Simulation summary

ZrAl<sub>2</sub>SrO<sub>6</sub> (space group R32, No. 155) by DFT (PBEsol) -> V/N 10.2 Å^3/atom